Simulation summary

We ran transition-state theory on rev-vdW-DF2//r2SCAN+rVV10 (no better than guessing on published processes) on the initial uptake of MoCl5 after the inhibitor pyridine (100 Pa; a layer with a one-molecule gap in each cell wherever it stays) on bare Mo(110) surface relative to amorphous SiO₂ with 4.1 OH nm⁻² (precursor at 10 Pa) (remark: this method missed its lab check on sticking probabilities; first steps on ideal surfaces, not a film's selectivity; one patch of a glass that a learned potential made; the limits are for a further step that takes 1 s or no time; the slab has a lower form; this approach missed its lab check on selectivity; uptake on Mo(110) may be too high; uptake on SiO2 may be too low) and found that its lower bound on the base-10 logarithm of the uptake rate on Mo(110) relative to SiO₂ at 550 °C is -0.1 and its upper limit of the common logarithm of the uptake rate on Mo(110) divided by that on SiO₂, 550 °C is 2.8.